First-principles data

According to rev-vdW-DF2, subsurface interstitial O under the Sc-terminated ScSi(010) surface (axes c < a < b, the most weakly bound atom of an adsorbed layer of 5.2 O atoms/nm² (3 per cell), with the others left on the surface, most stable site up to 2.15 Å deep) has a vibrational frequency of O in the fixed host (lowest of three modes) of 356 cm⁻¹, a vibrational frequency of O in the fixed host (middle of three modes) of 570 cm⁻¹ and a vibrational frequency of O in the fixed host (highest of three modes) of 631 cm⁻¹.
According to rev-vdW-DF2, interstitial O beneath the N-terminated (10-11) surface of ε-TaN (least strongly bound atom of the O adlayer (9.5 nm⁻², 8 per cell), lowest-energy site at a depth of 2.15 to 4.3 Å, other adatoms remaining on the surface) (remark: the layer reconstructs the surface, and other reconstructions may be lower; a whole plane shifted sideways, so it may depend on the slab's size; metastable, as a structure with a displaced host atom lies lower) has a vibrational frequency of O in the fixed host (lowest of three modes) of 586 cm⁻¹, a vibrational frequency of O in the fixed host (middle of three modes) of 659 cm⁻¹ and a vibrational frequency of O in the fixed host (highest of three modes) of 686 cm⁻¹.